Calculated properties

hybrid DFT (HSE06) predicts that SrPb₅Si₂Cl₄ (C2/m) (remark: doubtful: the cell and its end members may not have kept one structure) has a ΔH_mix relative to Sr₃SiCl₂ (Immm) and Pb₃SiCl₂ (Immm) of -84.73 meV/atom.